First-principles data

crystal & space group & system & experiment & functional & remark & theoretical electronic band gap [eV] \\
\hline
KCd4P3 & R-3m & +3% biaxial strain in the (0001) plane & - & PBEsol & - & 0.00 \\
Bi4SeTe5 & R-3m & - & - & rev-vdW-DF2 & - & 0.18 \\
Ge2Sb2Se5 & Cm & +1.6% biaxial strain in the (010) plane, other dimensions held & - & PBEsol & doubtful: the gap is so narrow that the bands may be crossed or inverted & 0.04 \\
PbZnS2 & R3m & - & - & r2SCAN & - & 0.93 \\
P4S5 & P21/m & +5.4% shear strain between [100] and [010] & - & LAK & - & 2.68 \\
Ca2TiSiO6 & P4/mmm & +1% uniaxial strain along [110] & - & HSE06 & - & 3.26 \\
GaAs & - & - & band gap = 1.42 eV (cubic, direct) & GW (G0W0@PBE) & - & 0.97 \\
ScGaN2 & R-3m & - & - & SCAN & - & 1.90 \\